Q: What does r2SCAN meta-GGA give for WMoCr$_{14}$ (P4/mmm)?
A: The theoretical band gap with spin-orbit coupling is 0.00 eV.

Q: What does r2SCAN meta-GGA give for Ba2Pd3AuGe4 (P-4m2)?
A: The theoretical band gap with spin-orbit coupling is 0.00 eV.

Task: estimate the r²SCAN+rVV10 result for YbCmSe$_{3}$ (Cmcm).
Answer: theoretical band gap with spin-orbit coupling 0.00 eV

Task: estimate the r2SCAN meta-GGA result for Mg$_{2}$NbPt$_{3}$Bi$_{3}$ (Cc).
Answer: theoretical band gap with spin-orbit coupling 0.00 eV

Task: estimate the HSE06 hybrid DFT result for Ba2BiSnS5 (Cmc21).
Answer: theoretical band gap with spin-orbit coupling 0.00 eV

Q: What does HSE06 hybrid DFT give for Ca$_{3}$YSc$_{3}$Te$_{8}$ (R-3m)?
A: The theoretical band gap with spin-orbit coupling is 0.00 eV.

Q: What does r2SCAN meta-GGA give for TiW (I4/mmm)?
A: The theoretical band gap with spin-orbit coupling is 0.00 eV.

Task: estimate the r2SCAN meta-GGA result for Au$_{5}$Ga$_{2}$Ge$_{2}$ (C2/m).
Answer: theoretical band gap with spin-orbit coupling 0.00 eV

Q: What does r²SCAN+U give for TlFe2SnO6 (P1)?
A: The theoretical band gap with spin-orbit coupling is 0.00 eV.

Task: estimate the r²SCAN+rVV10 result for Ba2CaTe2 (P4/mbm).
Answer: theoretical band gap with spin-orbit coupling 0.00 eV

Q: What does r2SCAN meta-GGA give for Ag$_{3}$Au$_{4}$Ga$_{4}$ (P-1)?
A: The theoretical band gap with spin-orbit coupling is 0.00 eV.

Task: estimate the HSE06 hybrid DFT result for BaTh2P3 (P63/mmc, No. 194).
Answer: theoretical band gap with spin-orbit coupling 0.00 eV